First-principles data

| Compound | Symmetry | Case | Functional | Band gap in RPBE [eV] |
|---|---|---|---|---|
| Ni1 Pt5 Sr3 | P-3m1, No. 164 | compare: mixture | RPBE | 0.00 |
| Be2B6O11 | P-1 | compare: mixture | RPBE | 7.07 |
| Ag4 Pt1 Se3 | P2<sub>1</sub>/c, No. 14 | compare: mixture | RPBE | 0.00 |
| Be11 Ce2 Fe6 | R-3m, No. 166 | compare: mixture | RPBE | 0.00 |